BaSrAs (I4/mmm); SevenNet-l3i5 (machine-learned potential); energy of formation: -0.83 eV per atom
CdCu<sub>5</sub> (P6/mmm); PET-OMAD-S (machine-learned potential); energy of formation: 0.09 eV per atom
wolframite-type MgWO4 (P2/c); PBE; energy of formation: -2.45 eV per atom [lab value: formation enthalpy = -1516 kJ/mol (298 K)]
Co<sub>3</sub>ZnCr<sub>2</sub>O<sub>8</sub> (C2); PBE+U; energy of formation: -1.61 eV per atom
InB<sub>3</sub>N<sub>2</sub>As<sub>2</sub> (R3m); PBEsol; energy of formation: 0.15 eV per atom
HfCo<sub>3</sub>B<sub>2</sub> (P6/mmm); revPBE; energy of formation: -0.56 eV per atom
ScSbGe<sub>2</sub>Te<sub>2</sub> (P4mm); RPBE (remark: doubtful: it includes the strain energy of another functional's geometry); energy of formation: -0.24 eV per atom
MgAl (P-6m2); PBE; energy of formation: 0.04 eV per atom
NbP<sub>2</sub> (C2/m); PBE; energy of formation: -0.74 eV per atom
WS<sub>3</sub> (Pm-3m); PBE; energy of formation: 0.00 eV per atom
PrTiO2S (P4/mmm); MACE-MPA-0 (machine-learned potential) (remark: not the ground state); energy of formation: -2.55 eV per atom
TiSiO<sub>4</sub> (C2); PBE; energy of formation: -2.91 eV per atom
LuLaTa<sub>2</sub>O<sub>8</sub> (P2); r2SCAN; energy of formation: -3.57 eV per atom
HfSi (Cmcm); PBE; energy of formation: -0.45 eV per atom [lab value: HfSi (Pnma): formation enthalpy = -34 kcal/mol, or -0.737 eV/atom (298 K, listed as formation energy)]
NbP (Pnma); r2SCAN (remark: doubtful: it includes the strain energy of another functional's geometry); energy of formation: -0.95 eV per atom
ordered InP<sub>0.5</sub>As<sub>0.5</sub> (Cm); r2SCAN; energy of formation: -0.38 eV per atom